First-principles data

filled skutterudite ThFe4P12 by DFT-r2SCAN => theoretical smallest valence-to-conduction band separation at the same k-point 0.78 eV
Zr3Co in Cmcm by DFT-r2SCAN => ΔEf -0.14 eV/atom
CsVO3 (cesium vanadium trioxide) in Imma, No. 74 by DFT-r2SCAN => magnetization M 0.00 Bohr magnetons per atom
Ti2Al5Si in P-4m2, No. 115 by DFT-r2SCAN => ΔEf -0.44 eV/atom
Cs2NiO2 in I4/mmm by r2SCAN+rVV10 => modulus of elasticity in shear 11 GPa, Young's modulus (Y) 29 GPa
Sr2Co2O5 in Cc, No. 9 by r2SCAN+U => density 5.17 g/cm3
VOF (vanadium(III) oxyfluoride) in P2_1/c, No. 14 by r2SCAN+U fit to orders => spin-wave bandwidth from exchange constants fitted to magnetic orderings 160 meV, θCW (fit to energies of magnetic configurations) 317 K, spin-wave stiffness D from energy mapping 71 meV Å² [experiment: VOF (rutile, P42/mnm): Curie-Weiss temperature -10 K]
NaLiCrO4 in Cmcm, No. 63 by DFT-PBE => density 2.65 g/cm3, energy relative to competing phases 17 meV/atom, E_coh per atom 4.76 eV/atom